{"compound": "lithium calcium silicate", "space_group": "P3_121", "method": "rigid-ion Morse (force field)", "elastic constant C44 [GPa]": 55.71, "ν_VRH": 0.338, "longitudinal sound velocity vl (polycrystalline) [km s⁻¹]": 7.265, "polycrystalline shear wave velocity [km s⁻¹]": 3.594, "θD^el [K]": 538.2}
{"compound": "antifluorite lithium selenide", "system": "biaxial ε∥ = +1.5%, (110) plane", "method": "GGA-PBE", "softest optical mode frequency at q = 0 (negative if unstable) [cm⁻¹]": 250.4, "average ε∞": 4.334, "zero-frequency electronic refractive index (directional average)": 2.082}
{"compound": "IGZO", "space_group": "R3m", "method": "CHGNet 0.3.0 (machine-learned potential)", "atomic volume [Å3/atom]": 12.2}
{"compound": "ZnMnTe2 (zinc manganese telluride)", "space_group": "Cm", "method": "PET-OMat-S+D3(BJ) (machine-learned potential)", "θD^el [K]": 163.7}